First-principles data

r2SCAN meta-GGA gives rhombohedral Ba<sub>2</sub>CdTeO<sub>6</sub>(01-12) surface (R-3, #148) (remark: may be polar) a specific surface energy of 1.15 J/m2. r2SCAN meta-GGA gives tetragonal Tc<sub>2</sub>Al(110) surface (I4/mmm, #139) a specific surface energy of 2.59 J/m2. r2SCAN meta-GGA predicts that tetragonal ordered FeGe<sub>0.5</sub>Si<sub>0.5</sub>(102) surface (P4/mmm, #123) (ISPIN = 1) has a specific surface energy of 1.42 J/m2. r2SCAN+rVV10 predicts that tetragonal Zn<sub>5</sub>Al<sub>2</sub>S<sub>8</sub>(310) surface (I-4m2, #119) (remark: perhaps lowered by a distortion) has a specific surface energy of 0.88 J/m2. r2SCAN+rVV10 predicts that the (001) surface of MgCdSn2P4 (I-4) (remark: may be polar) has a specific surface energy of 1.00 J/m2. r2SCAN meta-GGA gives orthorhombic NaErTi<sub>2</sub>O<sub>6</sub>(001) surface (Pmn2<sub>1</sub>, #31) a specific surface energy of 1.28 J/m2. r2SCAN+rVV10 gives tetragonal Ta<sub>4</sub>Nb<sub>4</sub>Ru(332) surface (I4/mmm, #139) a specific surface energy of 3.13 J/m2. r2SCAN meta-GGA predicts that trigonal Zr<sub>2</sub>Te<sub>3</sub>(0001) surface (P-31c, #163) has a specific surface energy of 0.58 J/m2.